Calculated properties

| Formula | Symmetry | Functional | Result |
|---|---|---|---|
| Be4ZnCd3S2Te6 | Fmm2 | DFT-HSE06 | average distance from Zn to its 4 nearest neighbors 2.509 Å |
| orthorhombic CdZnHg2STe3 | Amm2 | DFT-PBEsol | average distance from Zn to its 4 nearest neighbors 2.619 Å |
| monoclinic Mg3Zn2CdS3Se3 | Cm | DFT-HSE06 | average distance from Zn to its 4 nearest neighbors 2.432 Å; average distance from Cd to its 4 nearest neighbors 2.595 Å |
| monoclinic ZnGePAs | Cc | DFT-PBEsol | average distance from Zn to its 4 nearest neighbors 2.391 Å |
| triclinic MgZn3Bi2Sb2N8 | P1 | DFT-HSE06 | average distance from Zn to its 4 nearest neighbors 2.094 Å |
| monoclinic Be2ZnHgS4 | Pm | DFT-PBEsol | average distance from Zn to its 4 nearest neighbors 2.318 Å; average distance from Hg to its 4 nearest neighbors 2.507 Å |
| monoclinic ZnN6 | C2 | DFT-r2SCAN | average distance from Zn to its 4 nearest neighbors 1.996 Å |